First-principles data

When the etch step *AuF + *F → AuF2(g) (the Au is an adatom, and takes F from the terrace) on Au(111) with 7.7×10¹⁴ F/cm² on its terrace (A = 1.16 nm² per surface cell) is calculated with RPBE//r²SCAN+rVV10 (remark: not checked against measurements; the open-shell product is less sure), the maximum energy climb along the path through desorption, from any state to a later one is 0.57 eV.
When a Ga atom (neighbours O at 1.84, 1.87, 1.92, 2.07 and 2.09 Å; nearest metal Ga at 3.08 Å; 2.52 Å from the defect) at interstitial H (charge +1; as a hydroxyl; nearest metals Ga at 2.4 Å, Ga at 2.5 Å, Ga at 2.5 Å, Ga at 2.6 Å and Zn at 2.8 Å) in amorphous InGaZnO4 of low density (5.24 g/cm³) is calculated with r²SCAN ΔSCF (remark: not checked against measurements; a learned potential made the glass; without the cell's charged background, about 0.2 eV higher per unit of positive charge), the Ga 2p core-level binding energy shift relative to the Ga average in the defect-free film is 0.63 eV.